DFT results

Compound, Symmetry, Case, Method, Result
PbSi4CGe4, Imm2, "+3% biaxial strain in the (001) plane, other dimensions held", PET-MAD-S 1.6 (machine-learned potential), strain energy per atom 19.95 meV per atom; mean biaxial stress (tension positive) 4.840 GPa
Si3Ge2Sn, Imm2, -0.8% uniaxial strain along [100], DFT (LDA), strain energy per atom 0.641 meV per atom; axial stress under uniaxial loading (tensile positive) -1.142 GPa
LuCsC2O6, C2/c, +1% uniaxial strain along [100], PET-OMat-S (machine-learned potential), strain energy per atom 0.159 meV per atom; axial stress under uniaxial loading (tensile positive) 0.330 GPa
MgPb2TeO6, Fm-3m, -0.75% biaxial strain in the (001) plane, DFT-r2SCAN, strain energy per atom 1.095 meV per atom; mean biaxial stress (tension positive) -1.868 GPa
double perovskite Cs2AgInF6, Fm-3m, +1.5% uniaxial strain along [001], MACE-MPA-0 (machine-learned potential), strain energy per atom 0.220 meV per atom; axial stress under uniaxial loading (tensile positive) 0.230 GPa
Fe-Co compound Fe5Co3, C2/m, -2.4% biaxial strain in the (001) plane, MACE-MPA-0 (machine-learned potential), strain energy per atom 15.42 meV per atom; mean biaxial stress (tension positive) -8.955 GPa
ordered Cd0.5Hg0.5Te, P-4m2, "+2% uniaxial strain along [100], other dimensions held", DFT-PBEsol, strain energy per atom 2.443 meV per atom; axial stress under uniaxial loading (tensile positive) 1.236 GPa
ordered Ba0.5Sr0.5TiO3, P4/mmm, +1.5% uniaxial strain along [001], DFT-PBE, strain energy per atom 1.933 meV per atom; axial stress under uniaxial loading (tensile positive) 3.370 GPa
ordered Hf0.75Zr0.25O2, P-4m2, +0.8% biaxial strain in the (110) plane, PET-OMat-S (machine-learned potential), strain energy per atom 1.726 meV per atom; mean biaxial stress (tension positive) 2.937 GPa
Sr2PbSnO6, C2/m, +4.5% biaxial strain in the (001) plane, optB88-vdW, strain energy per atom 31.52 meV per atom; mean biaxial stress (tension positive) 7.297 GPa
SiO2, C2, +2% biaxial strain in the (001) plane, DFT-PBE, strain energy per atom 4.764 meV per atom; mean biaxial stress (tension positive) 2.381 GPa
CuAu-ordered In0.5Ga0.5Sb, -, "+2% biaxial strain in the (001) plane, other dimensions held", DFT (LDA), strain energy per atom 8.275 meV per atom; mean biaxial stress (tension positive) 2.046 GPa
Pb2HfNbO6 (lead hafnium niobium oxide), P4/mmm, "+1.5% biaxial strain in the (001) plane, other dimensions held", PET-MAD-S 1.6 (machine-learned potential), strain energy per atom 7.880 meV per atom; mean biaxial stress (tension positive) 5.900 GPa
ordered Na2S0.5Se0.5, P4/mmm, -1% biaxial strain in the (001) plane, DFT-PBEsol, strain energy per atom 1.284 meV per atom; mean biaxial stress (tension positive) -0.580 GPa
6H-zinc monosulfide, P63mc, "-4.5% biaxial strain in the (0001) plane, other dimensions held", PET-OMat-S (machine-learned potential), strain energy per atom 47.53 meV per atom; mean biaxial stress (tension positive) -9.147 GPa
zinc-blende ZnTe, -, +1% biaxial strain in the (001) plane, DFT-PBE, strain energy per atom 0.994 meV per atom; mean biaxial stress (tension positive) 0.594 GPa